Task: estimate the DFT (PBEsol) result for a neutral In-on-Sb antisite (In_Sb) (site 1 of 3) in In3Al4As4Sb3 (Cm, No. 8) (42-atom cell) (remark: doubtful: the moment doesn't fit the electron count, so bands are partly filled on this k-mesh).
Answer: net magnetic moment of the simulation cell (spin only) 1.111 Bohr magnetons and maximum site-projected spin moment 0.120 Bohr magnetons

Q: What does r2SCAN meta-GGA give for CdAt2 (C2/m, No. 12)?
A: The reciprocal of the direction-averaged inverse hole effective mass is 0.648 m_0.